Crystal	Space group	Case	measured	Method	Remark	Calculated band-gap energy [eV]
Y$_2$GeS	R-3m, No. 166	-	-	mBEEF	-	0.00
Fe2Sb2O7	C2/m	on the lattice of Fe2As2O7	-	r²SCAN	doubtful: it relaxed to a cell whose proportions differ from the given one's by over 8%	0.00
Al2AsSb	R-3m	-	-	HSE06	-	0.00
MgCdGa4O8	F-43m	on the lattice of MgCdIn4O8	-	HSE06	-	2.71
Ta$_3$Ti	P4/nmm, No. 129	-	-	HSE06	-	0.00
V$_3$C$_2$N	C2/m, No. 12	-	-	r²SCAN	-	0.00
cubic ZnTe	-	+3% shear strain between [001] and [110]	unstrained ZnTe (zinc blende, F-43m): band gap = 2.25 eV	HSE06	-	2.13
ZnBa$_2$O$_3$	Immm, No. 71	-	-	vdW-DF-cx	-	0.90